First-principles data

Q: What does r²SCAN with semicore states give for an O atom (bonded to 1 In, 1 Ga and 2 Zn at 1.90 to 2.16 Å) in a-InGaZnO (In:Ga:Zn = 3:1:1) (defect-free, quenched sample 1) (remark: such values missed their lab check; a learned potential made the glass)?
A: The ¹⁷O quadrupolar coupling constant C_Q is 1.49 MHz.

Q: What does r²SCAN give for calcium-doped HfO2, monoclinic P21/c polymorph, 3.12% cation-site substitution, 1.56% of O sites vacant as compensation (clamped to the polar phase's (001) plane at +1% biaxial strain, in its own lowest orientation, one quasi-random Hf31CaO63 cell) (remark: not checked against measurements)?
A: The average low-frequency dielectric constant at constant strain is 18.2, the out-of-plane static permittivity at fixed strain, long axis along the film normal and twofold axis in plane is 15.4, the average ion-clamped dielectric constant ε∞ is 4.51, the smallest principal component of the clamped static dielectric tensor is 15.1, the middle eigenvalue of the static dielectric tensor at fixed strain is 19.5 and the largest principal static εr at constant strain is 20.0.

Task: estimate the rev-vdW-DF2 result for RuCl2(CO)3* on H-precovered Ru(0001), 9.8 H nm⁻² (1.02 nm² cell) (remark: this method missed its lab check on clean surfaces).
Answer: ΔE_ads (negative for stable adsorption) -3.62 eV

Task: estimate the DD-PBE0 result for nitrogen substituting for oxygen in amorphous indium gallium zinc oxide (In:Ga:Zn = 4:1:1) (at an O site originally bonded to In at 2.12 Å, In at 2.15 Å, In at 2.17 Å, In at 2.20 Å) (remark: a learned potential made the glass; not checked against measurements, and a related check on crystals missed; one site in one model).
Answer: (1-/1+) thermodynamic transition level below the conduction band edge 0.96 eV and (1-/1+) thermodynamic transition level above the valence band edge 1.90 eV

Q: What does one-shot HSE06 on r²SCAN+rVV10 orbitals and geometries give for a vacuum-separated HfO2 (101) slab containing 5 cation planes and constructed from the tetragonal structure (space group P42/nmc) (indexed on a 3.6 × 3.6 × 5.2 Å cell, at +1.5% biaxial strain, bare) (remark: this method missed its lab check; it may have no barrier to the lower form; only metastable; the k-mesh can miss a band edge)?
A: The ionization energy from the bulk VBM averaged over both surfaces is 8.41 eV.

Q: What does HSE06 give for an antimony-for-aluminum substitution (Sb_Al) in corundum (Al2O3) (in its lowest form at each charge) (remark: not checked against measurements)?
A: The minimum principal component of the elastic dipole tensor for q = 0 (positive = expansive) is 14.2 eV, the second-largest principal component of the elastic dipole tensor for charge state 0 (positive if the defect expands the lattice) is 27.6 eV and the P1 in the 0 charge state (elastic dipole principal values ordered P1 ≥ P2 ≥ P3, positive for dilatation of the crystal) is 27.6 eV.

Task: estimate the r²SCAN-D4//ωB97X-D3(BJ) result for the gas-phase silylation SiBr4 + SiH4 → SiH3SiBr3 + HBr (remark: not checked against measurements).
Answer: 298 K reaction enthalpy 70.8 kJ mol⁻¹

Q: What does rev-vdW-DF2 give for the conversion of (acac)Al(N(CH3)2)2* to (acac)Al(N(CH3)2)* plus N(CH3)2* on Al3Sc(111) terminated by both Al and Sc atoms (acac: acetylacetonate) (remark: this method puts whole depositions too far uphill)?
A: The energy of reaction with all species adsorbed separately is -0.08 eV.